Al3AsS3 (Cm), (001) surface / r2SCAN meta-GGA / surface energy 0.54 J/m2
AgAlGe$_2$P$_4$ (I$\bar{4}$2m, No. 121) / HSE06+D3 / computed band gap 0.84 eV
K$_2$MgTiSi$_2$ (P$\bar{4}$m2, No. 115), start: HSE06 / GW (G₀W₀@HSE06) / computed band gap 0.80 eV
LuCo$_2$Si$_2$ (P4/nmm, No. 129) / r2SCAN meta-GGA / net magnetic moment 0.00 μB/atom